Compound  Space group  Theory  Result
Tl₂AgU₂Te₆  C2/m  r2SCAN+rVV10  nearest neighbours (U–Te) 3.01 Å; nearest neighbours (Ag–Te) 3.08 Å; nearest neighbours (Tl–Te) 3.36 Å
CoRhAl2  Fm-3m  DFT-r2SCAN  nearest neighbours (Co–Al) 2.53 Å; nearest neighbours (Rh–Al) 2.53 Å
Pt4Cu3  R3  DFT-r2SCAN  nearest neighbours (Pt–Cu) 2.65 Å
Cu2FeInS4  I-42m  DFT-r2SCAN  nearest neighbours (Fe–S) 2.29 Å; nearest neighbours (Cu–S) 2.30 Å; nearest neighbours (In–S) 2.48 Å
Sc₆Co₂In  Immm  DFT-r2SCAN  nearest neighbours (Co–Co) 2.16 Å; nearest neighbours (Sc–Co) 2.56 Å; nearest neighbours (Sc–In) 2.91 Å
HfTi3  Cmcm  DFT-r2SCAN  nearest neighbours (Ti–Ti) 2.93 Å; nearest neighbours (Hf–Ti) 2.95 Å
Rb₂Hg₂PuTe₄  C2/m  r2SCAN+rVV10  nearest neighbours (Hg–Te) 2.85 Å; nearest neighbours (Pu–Te) 3.21 Å; nearest neighbours (Rb–Te) 3.72 Å
U2SnN2  I4/mmm  DFT-r2SCAN  nearest neighbours (U–N) 2.25 Å; nearest neighbours (U–Sn) 3.44 Å
Cs₂MnGaS₄  Fddd  r2SCAN+rVV10  nearest neighbours (Ga–S) 2.28 Å; nearest neighbours (Mn–S) 2.29 Å; nearest neighbours (Cs–S) 3.57 Å
Cs2NaLaCl6  C2/m  r2SCAN+rVV10  nearest neighbours (Na–Cl) 2.71 Å; nearest neighbours (La–Cl) 2.76 Å; nearest neighbours (Cs–Cl) 3.53 Å
Ba₂InTiSe₅  Cmc2₁  r2SCAN+rVV10  nearest neighbours (Ti–Se) 2.47 Å; nearest neighbours (In–Se) 2.52 Å; nearest neighbours (Ba–Se) 3.21 Å
BaZnAl  Cmcm  r2SCAN+rVV10  nearest neighbours (Zn–Al) 2.59 Å; nearest neighbours (Ba–Zn) 3.36 Å
Y₃GaSi  Cmmm  DFT-r2SCAN  nearest neighbours (Si–Si) 2.44 Å; nearest neighbours (Ga–Ga) 2.57 Å; nearest neighbours (Y–Ga) 3.00 Å; nearest neighbours (Y–Si) 3.05 Å
C₁₀H₉ClN₂O₄  P2₁  r2SCAN+rVV10  nearest neighbours (H–N) 1.01 Å; nearest neighbours (C–H) 1.08 Å; nearest neighbours (C–O) 1.21 Å; nearest neighbours (O–N) 1.22 Å; nearest neighbours (C–C) 1.38 Å; nearest neighbours (C–Cl) 1.81 Å
Rb₃Sc₃USe₈  R3̄m  r2SCAN+rVV10  nearest neighbours (Sc–Se) 2.73 Å; nearest neighbours (U–Se) 2.84 Å; nearest neighbours (Rb–Se) 3.40 Å
monoclinic libethenite (dicopper hydroxide phosphate)  -  r2SCAN+U  nearest neighbours (H–O) 0.97 Å; nearest neighbours (P–O) 1.52 Å; nearest neighbours (Cu–O) 1.93 Å
Sc4AuSnN2  P-6m2  DFT-r2SCAN  nearest neighbours (Sc–N) 2.20 Å; nearest neighbours (Sc–Au) 2.88 Å; nearest neighbours (Sc–Sn) 3.09 Å
RbNpF5  C2/c  r2SCAN+U  nearest neighbours (Np–F) 2.11 Å; nearest neighbours (Rb–F) 2.75 Å
ordered Sr₀.₅Ca₀.₅Mg₀.₅Zn₀.₅  F4̄3m  DFT-r2SCAN  nearest neighbours (Ca–Mg) 3.40 Å; nearest neighbours (Sr–Mg) 3.40 Å; nearest neighbours (Sr–Zn) 3.40 Å
gillardite (Cu₃Ni(OH)₆Cl₂)  -  r2SCAN+U  nearest neighbours (O–H) 0.98 Å; nearest neighbours (Cu–O) 1.98 Å; nearest neighbours (Ni–O) 2.08 Å; nearest neighbours (H–Cl) 2.09 Å
PdCuIn₄  I422  DFT-r2SCAN  nearest neighbours (Pd–Cu) 2.69 Å; nearest neighbours (Pd–In) 2.84 Å
NaMgSbS₃  P2₁/m  r2SCAN+rVV10  nearest neighbours (Mg–S) 2.59 Å; nearest neighbours (Sb–S) 2.62 Å; nearest neighbours (Na–S) 2.75 Å
BaZn₂P₂  I4/mmm  DFT-r2SCAN  nearest neighbours (Zn–P) 2.47 Å; nearest neighbours (Ba–P) 3.40 Å
BaSr3Ca9  Cc  DFT-r2SCAN  nearest neighbours (Ca–Ca) 3.72 Å; nearest neighbours (Ba–Ca) 3.79 Å; nearest neighbours (Sr–Ca) 3.80 Å; nearest neighbours (Sr–Sr) 3.81 Å